First-principles data

| Compound | Space group | Case | Method | Result |
|---|---|---|---|---|
| BaCaOS | P63mc, #186 | - | SevenNet-0 (machine-learned potential) | frequency of the lowest Γ-point optical mode (negative values denote imaginary frequencies) 46.34 cm^-1 |
| ScSbSe | P4/nmm | +4.5% uniaxial strain along [001], other dimensions held | v2-sregTM | computed electronic band gap 0.00 eV |